Compound & Space group & System & Method & Remark & Result \\
\hline
Th substituting for Ir at the Σ5 (310)[001] symmetric tilt grain boundary in fcc Ir & - & one Th atom per 0.23 nm² of boundary, pulled along its normal at 0 K with the lateral lattice held, 44-site bicrystal 3.9 Å across at its narrowest with boundaries 14 Å apart, strain counted from the clean bicrystal's length & DFT-r2SCAN & not fully relaxed & largest void radius at 21% strain (measured to the nearest nucleus) 2.9 Å; largest in-plane relative displacement of adjacent atoms at 21% strain 2.9 Å \\
aqueous oxidation of the Si-Si bond of SiF3-SiH2BH3⁻ (a cluster model of boron-doped silicon) by H2O2 & - & 3 additional explicit water molecules, 1 M etchant, stepwise oxidation & ωB97M-V/SMD//B3LYP-D4 & this method missed its lab check & complexation free energy at 25 °C (reactant complex minus separated reactants) 32.8 kJ/mol; relative Gibbs energy of the intermediate adduct (25 °C, separated reactants taken as zero) 63.4 kJ/mol; Gibbs energy at 25 °C of the second activated complex (formation of Si–O, scission of Si–Si and O–O, transfer of hydrogen) taking the separated reactants as zero 91.2 kJ/mol; Gibbs free energy of the product complex relative to the separated reactants at 25 °C -497.8 kJ/mol \\
bare (110)-oriented surface of rutile-structured TiO₂ & - & Cl atom (in Cl3Ti; bonded to Ti, and to Ti of the surface; one of 2 alike) of the adsorbed product of the step TiCl4 → TiCl3* + Cl*, adsorbed at an areal density of 0.87/nm² & r2SCAN ΔSCF on r2SCAN+rVV10 geometries & its lab check passed, but had no case like this; the product may have lower forms & Cl 2p3/2 core-level binding energy (CLBE, from the surface's pre-adsorption vacuum level, aligned to one measured peak) 204.07 eV \\
Cl/Si(100)-(2×1) (1 ML, one Cl per dimer atom) & - & Cl atom (in AlCl2; bonded to Al; one of 2 alike) of reacted AlMeCl2 (split into AlCl3 (with Cl from the slab, with no bond to the surface) and CH3 (on Si)), adsorbed at an areal density of 0.85/nm² & HSE06 ΔSCF on r2SCAN+rVV10 geometries & not checked against measurements; other products may be lower & core-level Cl 2p3/2 binding-energy shift (relative to Cl bonded to Al in gaseous AlMeCl2) -0.92 eV \\
hydroxylated m-HfO₂(001) at a bridging OH coverage of 7.6 nm⁻² & - & C atom (in C11H24HfN3; bonded to H, 2 C and Hf; one of 5 alike) of reacted HfCp(NMe2)3 (turned into C11H24HfN3 (with H from the slab, on Hf and O)), adsorbed at an areal density of 0.95/nm² & r2SCAN on r2SCAN+rVV10 geometries & other products may be lower & ground-state Bader charge of C -0.17 e; Bader atomic charge q(C) in the core-hole final state, hole charge counted -1.29 e; Bader electrons gained by the adsorbate upon core-hole creation (overestimates the charge transfer) 0.17; range of initial-state C 1s core-level shifts among like atoms (max − min) 0.12 eV \\
clean (101̄0)-oriented AlN surface & - & N atom (in C9H24HfN3; bonded to 2 C and Hf, and to Al of the surface; one of 2 alike) of reacted Hf(NEtMe)4 (split into C9H24HfN3 (on Al and N) and C3H8N (on Al)), adsorbed at an areal density of 0.59/nm² & r2SCAN+rVV10 & other products may be lower & shortest N–C bond length 1.47 Å; longest N–C bond length 1.48 Å; d_N-Hf 2.35 Å; adsorbate–substrate bond distance d(N–Al) 1.92 Å; height along the surface normal, measured from the adsorbate-free slab's topmost heavy atom 1.9 Å \\
SiH₂Cl₂* dissociation to SiHCl₂* + H* over I-precovered (5.9 nm⁻²), Si-terminated C54-TiSi₂(111) & - & slab area 1.36 × 10⁻¹⁴ cm² per cell & harmonic transition-state theory on RPBE//rev-vdW-DF2 & the surface itself rearranges; the layer rearranges into a lower form than its reference; the layer has a lower arrangement that the search missed; counts from the reactant's rearranged layer; the top may be too high, as its layer is in a higher form than the reactant's; the reactant is unbound in this method, so this means little & log10 of the forward rate constant in s⁻¹ at 200 °C -4.5; log10 of the forward rate constant in s⁻¹ at 300 °C -1.7; log10 of the forward rate constant in s⁻¹ at 400 °C 0.3 \\
periclase (MgO) & - & Li–H complex (Li(Mg)–Hᵢ), charge 0, atom: Li with 1 H at 1.74 Å and 5 O at 1.85 to 2.31 Å, part of the defect & PBEsol ΔSCF on r2SCAN geometries & such values missed their lab check, which had only other elements & Li 1s BE shift referenced to the lithium-on-magnesium defect with charge -1 0.55 eV \\
SiC & P63mc & Si on C's site at the C core of the basal 90° Shockley partial, 4H polytype, Burgers vector 1/3⟨1-100⟩, line along ⟨11-20⟩, glide plane (0001), core structure: glide set, with the single-period reconstruction, one defect per 12.3 Å of line & HSE06 on r2SCAN geometries & the same calculation in r2SCAN missed its lab check in Si; the clean core has a lower form, which was corrected for & binding energy to the dislocation (positive = attractive) at a Fermi level 0.51 eV above the VBM 2.81 eV; binding energy to the dislocation (positive = attractive) at a Fermi level 2.61 eV above the VBM 3.00 eV \\
antiferrodistortive SrTiO₃ & - & Re substituting for Ti (ReTi), total magnetization (μB): 0 for q = +3, 1 for q = +2 & r2SCAN + one-dimensional multiphonon theory with HSE06 coupling & the carrier changes its orbital on the way; depends on the cell's size; may include a distortion of the host itself; depends on where the coupling is taken; such values missed their lab check badly, and real capture can be far faster & direct nonradiative multiphonon hole capture cross section at T = 300 K, initial charge state +2 4.7e-19 cm² \\
bulk AlN (P63mc) in which thallium occupies 2.78% of the aluminum positions (impurity density 1.3×10²¹ cm⁻³) & - & periodic charge-neutral doping, pristine r2SCAN lattice constants, SOC not included & HSE06 on r2SCAN geometries & not checked against measurements & CB velocity ratio (doped/undoped, corrected for zone folding, at the EF expected for 1 e⁻ per dopant) 0.93; conduction-band spectral weight after unfolding, at the energy one electron per impurity atom would reach 83 %; site-projected CB weight on Tl (at the filling level for 1 electron/dopant) 5.0 %; replaced-atom character of the undoped conduction band at the energy corresponding to a filling of one electron per dopant 1.8 % \\
gaseous Zn(nBu) & - & name: butylzinc & G0W0@ωB97X-D3(BJ)//ωB97X-D3(BJ) & not checked against measurements & vertical ionization energy from occupied level 1 (counted from the HOMO, degenerate levels as one) 7.0 eV; vertical ionization energy from occupied level 2 (counted from the HOMO, degenerate levels as one) 9.5 eV; vertical ionization energy from occupied level 3 (counted from the HOMO, degenerate levels as one) 10.5 eV; vertical ionization energy from occupied level 4 (counted from the HOMO, degenerate levels as one) 11.8 eV; vertical ionization energy from occupied level 5 (counted from the HOMO, degenerate levels as one) 12.2 eV; vertical ionization energy from occupied level 6 (counted from the HOMO, degenerate levels as one) 13.4 eV \\
alpha-Ga₂O₃ & - & Li substituting for Ga (LiGa), for atomic reservoirs at Δμ(Li) = 0 eV and Δμ(Ga) = 0 eV, zero being the pure element & r2SCAN with HSE06 band edges & not checked against measurements & formation energy (charge +2, Fermi level at VBM) 3.04 eV; formation energy (charge +1, Fermi level at VBM) 3.95 eV; formation energy (charge 0, Fermi level at VBM) 4.45 eV; formation energy (charge -2, Fermi level at VBM) 7.16 eV; defect formation energy at mid-gap 2.52 eV \\
Nb₂N & No. 162 & diffusion of interstitial Ti & DFT-r2SCAN & not checked against measurements & migration energy in the (001) plane 0.72 eV; migration barrier in all three dimensions 0.73 eV; solution energy at the highest saddle point, relative to bulk Ti 6.62 eV \\
Mo(110)/wz-Zn₀.₆₇Mg₀.₃₃O(0001)/Mo(110) heterostructure under short-circuit conditions & - & film of 8 cation monolayers, minority cations ordered in zigzag chains, bcc Mo strained in-plane to the film, single-domain & LDA on r2SCAN+rVV10 geometries & the same calculation in r2SCAN+rVV10 missed its lab check; the electrode is strained by up to 5.3%; an interface reacted; carriers spilled into the film in r2SCAN+rVV10, so barriers and fields reflect a pinned band edge, not the interface; includes any change in the interface's bonding & electron barrier with polarization pointing away from the electrode minus that with it pointing toward the electrode -0.51 eV \\
isolated W adatom on 2 ML of pseudomorphic Ru on Pt(111) & - & - & transition-state theory on r2SCAN+rVV10 & not checked against measurements; the program warned about an electronic state; the added element's arrangement is assumed; the prefactor is assumed, and may be tenfold off & rate constant k_hop(25 °C) per path, easiest direction 51 s⁻¹; rate constant k_hop(100 °C) per path, easiest direction 11000 s⁻¹; rate constant k_hop(250 °C) per path, easiest direction 5.2e+06 s⁻¹; rate constant k_hop(400 °C) per path, easiest direction 1.7e+08 s⁻¹ \\
Pt2Al3 & P-3m1 & free-standing 0.42 nm thick (01-12) film, 6 atomic layers, 300 K, current along [2-1-10] & PBEsol on rescaled r2SCAN geometries & not checked against measurements & ballistic conductance per unit width at E − EF = -0.2 eV 4.92 G₀/nm; ballistic conductance per unit width at E − EF = -0.1 eV 4.92 G₀/nm; ballistic conductance per unit width at E − EF = +0.1 eV 3.72 G₀/nm; ballistic conductance per unit width at E − EF = +0.2 eV 3.30 G₀/nm \\
O vacancy in amorphous In–Ga–Zn–O with a cation ratio In:Ga:Zn of 5:1:3 & - & S2 (168-atom structural model) & DD-PBE0 & a learned potential made the glass; not checked against measurements & energy separation EC − ET for the +2/0 transition between the lowest-energy sites of the two charge states -0.25 eV \\
HfF₄ surface with (1̄11) orientation & - & reaction Hf* + 4 F* + 4 CH3OH(g) → Hf vacancy + Hf(OCH3)4(g) + 4 HF(g) at a top Hf atom (originally bonded to 6 F), periodic surface cell, 1.78 nm² in area & ωB97M-V//r2SCAN+rVV10 & r2SCAN+rVV10 missed its lab check on which materials etch & overall reaction energy per removed atom 4.73 eV \\
bare Mo(110) & - & band of the Mo-F stretch of F bonded to Mo and W (one mode per cell) at the reacting site before the step WF4* → WF3* + F* (earlier: WF6 dissociates at its bond to F, then the fragment gives F to the face), 1.1 nm² cell & r2SCAN+rVV10 & such values missed their lab check in r2SCAN+rVV10 & vibrational frequency in the harmonic approximation 357 cm^-1 \\
molybdenum substituted for silicon at the (114)[11̄0] symmetrical tilt grain boundary in C11b-structured WSi₂ & - & 1 solute atom per 0.82 nm² & DFT-r2SCAN & not checked against measurements; the fracture surfaces are metastable & Rice-Wang ΔW_sep per solute, most favorable free-surface site on either side of the fracture (< 0 embrittling) 0.20 eV; Δ(2γ_int), solute at its most stable site on either fracture surface 0.04 J/m²; free surface segregation energy E_seg (bulk WSi₂ substitutional reference, solute in its lowest-energy site on either fracture surface, exothermic negative) -3.00 eV \\
MoC & No. 187 & diffusion of interstitial W & PBEsol on r2SCAN geometries & not checked against measurements & migration barrier in all three dimensions 3.99 eV; solution energy at the highest saddle point, relative to bulk W 12.80 eV; true interstitial energy above the ground-state configuration on a host lattice site 0.68 eV; interstitial migration energy Em along a path that never takes a substitutional site 3.32 eV \\
amorphous indium gallium zinc oxide with an atomic ratio of In:Ga:Zn = 1:2:1 & - & 12 non-hydroxyl O atoms (those within 4 Å of the defect) at interstitial H (charge +1; as a hydroxyl; nearest metals Ga at 2.4 Å, Zn at 2.6 Å, Ga at 2.7 Å, Ga at 3.3 Å and In at 3.4 Å) & DFT-r2SCAN & not checked against measurements; a learned potential made the glass; without the cell's charged background, about 0.2 eV higher per unit of positive charge & average initial-state O 1s core-level binding energy shift relative to the same atoms in the defect-free structure 0.12 eV \\
post-reaction complex of the ligand exchange InF₃ + SiH₂Cl₂ → InHF₂ + SiHCl₂F in the gas phase & - & S = 0 & ωB97X-D3(BJ) & - & silicon–fluorine distance for the bond that the reaction forms 1.63 Å; MBO of the Si–F bond that forms in the reaction 0.92 \\